Calculated properties

Crystal  Symmetry  Functional  Result
KSrBi  P6₃/mmc, no. 194  HSE06 with spin-orbit coupling  HSE06 band gap including spin–orbit coupling 0.00 eV; E_inv (HSE06, negative for inverted bands) -0.01 eV; topological bandgap E_g,topo (HSE06) 0.00 eV
Ca₂Pb  P6₃/mmc, no. 194  HSE06 with spin-orbit coupling  HSE06 band gap including spin–orbit coupling 0.00 eV; E_inv (HSE06, negative for inverted bands) -1.43 eV
tetradymite-type Bi2Te2Se  R-3m  HSE06 with spin-orbit coupling  HSE06 band gap including spin–orbit coupling 0.27 eV; E_inv (HSE06, negative for inverted bands) -0.28 eV
AgBiTe₂  R3̄m, no. 166  HSE06 with spin-orbit coupling  HSE06 band gap including spin–orbit coupling 0.15 eV; E_inv (HSE06, negative for inverted bands) 0.54 eV; topological bandgap E_g,topo (HSE06) 0.00 eV
CaLa₂ThAs₄  P4/mmm, no. 123  HSE06 with spin-orbit coupling  HSE06 band gap including spin–orbit coupling 0.00 eV; topological bandgap E_g,topo (HSE06) 0.00 eV
CsHgSb  P6̄m2, no. 187  HSE06 with spin-orbit coupling  HSE06 band gap including spin–orbit coupling 0.34 eV
ZrPtSi  Pnma, no. 62  HSE06 with spin-orbit coupling  HSE06 band gap including spin–orbit coupling 0.00 eV; E_inv (HSE06, negative for inverted bands) -2.38 eV; topological bandgap E_g,topo (HSE06) 0.00 eV
SrBi2Te4  R-3m  HSE06 with spin-orbit coupling  HSE06 band gap including spin–orbit coupling 0.32 eV; E_inv (HSE06, negative for inverted bands) 0.32 eV; topological bandgap E_g,topo (HSE06) 0.00 eV
Na₂BaSn  Pmmn, no. 59  HSE06 with spin-orbit coupling  HSE06 band gap including spin–orbit coupling 0.16 eV; E_inv (HSE06, negative for inverted bands) 0.48 eV; topological bandgap E_g,topo (HSE06) 0.00 eV
cubic BaPbO3  Pm-3m  HSE06 with spin-orbit coupling  HSE06 band gap including spin–orbit coupling 0.00 eV; E_inv (HSE06, negative for inverted bands) 0.21 eV
MgGa2Bi2Se  P63/mmc  HSE06 with spin-orbit coupling  HSE06 band gap including spin–orbit coupling 0.00 eV; E_inv (HSE06, negative for inverted bands) 0.10 eV; topological bandgap E_g,topo (HSE06) 0.00 eV
Ca2AuN  Cmcm  HSE06 with spin-orbit coupling  HSE06 band gap including spin–orbit coupling 0.00 eV; E_inv (HSE06, negative for inverted bands) 1.77 eV; topological bandgap E_g,topo (HSE06) 0.00 eV
La₂GeI₂  P3̄m1, no. 164  HSE06 with spin-orbit coupling  HSE06 band gap including spin–orbit coupling 0.55 eV; E_inv (HSE06, negative for inverted bands) 0.72 eV; topological bandgap E_g,topo (HSE06) 0.00 eV
LaAsO₃  Pm3̄m, no. 221  HSE06 with spin-orbit coupling  HSE06 band gap including spin–orbit coupling 0.00 eV; E_inv (HSE06, negative for inverted bands) -1.68 eV; topological bandgap E_g,topo (HSE06) 0.00 eV
YPtAs  F4̄3m, no. 216  HSE06 with spin-orbit coupling  HSE06 band gap including spin–orbit coupling 0.25 eV; E_inv (HSE06, negative for inverted bands) -1.14 eV
AcN  Fm3̄m, no. 225  HSE06 with spin-orbit coupling  HSE06 band gap including spin–orbit coupling 0.25 eV; E_inv (HSE06, negative for inverted bands) 0.25 eV; topological bandgap E_g,topo (HSE06) 0.00 eV
YSc3Ge2C  I4mm  HSE06 with spin-orbit coupling  HSE06 band gap including spin–orbit coupling 0.00 eV; E_inv (HSE06, negative for inverted bands) -0.52 eV
NaBa₂PbH  P4/mmm, no. 123  HSE06 with spin-orbit coupling  HSE06 band gap including spin–orbit coupling 0.00 eV; topological bandgap E_g,topo (HSE06) 0.00 eV
BiCdTe  R3̄m, no. 166  HSE06 with spin-orbit coupling  HSE06 band gap including spin–orbit coupling 0.00 eV; topological bandgap E_g,topo (HSE06) 0.00 eV
TlSbTe₂  R3̄m, no. 166  HSE06 with spin-orbit coupling  HSE06 band gap including spin–orbit coupling 0.00 eV; E_inv (HSE06, negative for inverted bands) -0.01 eV; topological bandgap E_g,topo (HSE06) 0.00 eV
rock-salt PbPo  -  HSE06 with spin-orbit coupling  HSE06 band gap including spin–orbit coupling 0.00 eV; E_inv (HSE06, negative for inverted bands) -0.51 eV; topological bandgap E_g,topo (HSE06) 0.00 eV
Sn₂Sb₂Te₅  P3̄m1, no. 164  HSE06 with spin-orbit coupling  HSE06 band gap including spin–orbit coupling 0.03 eV; E_inv (HSE06, negative for inverted bands) -0.03 eV; topological bandgap E_g,topo (HSE06) 0.03 eV
Bi₂HgSnF₅  P1̄, no. 2  HSE06 with spin-orbit coupling  HSE06 band gap including spin–orbit coupling 0.00 eV; topological bandgap E_g,topo (HSE06) 0.00 eV
LaBi  Fm-3m  HSE06 with spin-orbit coupling  HSE06 band gap including spin–orbit coupling 0.00 eV; E_inv (HSE06, negative for inverted bands) -0.26 eV; topological bandgap E_g,topo (HSE06) 0.00 eV